DFT results

With RPBE, we obtain for Heusler LiAg2In (-1% [111] uniaxial strain) a N(E) within ~0.2 eV of EF of 0.278 states/eV per atom and an average band velocity magnitude at EF of 12.41 10⁵ m/s.
Calculations on LiZn in R-3m, rhombohedral with PET-MAD-S 1.6 (machine-learned potential) yield an enthalpy of formation of -0.1 eV atom⁻¹.
Calculations on a sheet of VS2 (on the lattice of WS2) with MS2 yield an ionization energy of 6.2 eV.
Calculations on Co2CuAl in P4/mmm with WC yield a calculated energy gap of 0.0 eV.
Calculations on Co3PtSi4 in R3 (+1.2% shear strain between [0001] and [1-100]) with RPBE yield a N(E) within ~0.2 eV of EF of 0.431 states/eV per atom.
With MACE-MPA-0 (machine-learned potential), we obtain for AlCo in Pm-3m (on the lattice of SiCo) (remark: without LO-TO splitting) a highest phonon wavenumber at q = 0 (without LO–TO splitting) of 389 cm⁻¹.
Calculations on MoRhCo2 in P3m1, trigonal with MS2 yield a calculated energy gap of 0.0 eV.
With HSE06+D3(BJ), we obtain for GaBP2 in P-4m2, tetragonal a calculated Eg^dir of 1.474 eV.